Formula, Space group, Case, Theory, Electronic DOS in a window of about ±0.4 eV centered on the Fermi energy [states/eV per atom], DOS spin polarization near EF [%], Cell spin magnetic moment [μB], Maximum site-projected spin moment [μB]
TaWMoN3, R3, "Mn substituting for Mo, 1 in 4", DFT-PBEsol, 0.391, -1.55, 3.606, 3.216